Computed values

crystal  space group  case  functional  remark  substitution energy [eV]
GeI2  P63mc  Au substituting for Ge, 1 in 8  DFT-HSE06  doubtful: it includes the strain energy of another functional's geometry  1.27
tetragonal hafnium vanadium carbide (Hf$_2$VC$_3$)  I4/mmm  substitutional B impurity at the C site (next to 2 Hf and 4 V), 1 of 15 replaced  DFT-r2SCAN  -  0.19
hexagonal zirconium tin phosphide (Zr$_5$Sn$_3$P)  P6$_3$/mcm  substitutional Pb impurity at the Sn site, 1 of 12 replaced  DFT (LDA)  doubtful: it includes the strain energy of another functional's geometry  0.74
geikielite (magnesium titanium trioxide)  R$\bar{3}$  substitutional In impurity at the Mg site, 1 of 8 replaced  AM05  doubtful: it includes the strain energy of another functional's geometry  4.08
tetragonal lithium indium gallium selenide (Li$_2$InGaSe$_4$)  I$\bar{4}$  substitutional Pb impurity at the Ga site, 1 of 5 replaced  DFT (LDA)  doubtful: it includes the strain energy of another functional's geometry  1.63
TiNi2Al  Fm-3m  Si substituting for Al, 1 in 8  DFT-PBEsol  -  -0.23
LuAlB2O6  R-3  Cd substituting for Al, 1 in 4  r2SCAN+D3(BJ)  doubtful: it includes the strain energy of another functional's geometry  7.66
hexagonal ordered PdIn$_{0.5}$Ga$_{0.5}$  P6$_3$/mmc  substitutional Sn impurity at the In site, 1 of 8 replaced  optB88-vdW  doubtful: it includes the strain energy of another functional's geometry  0.25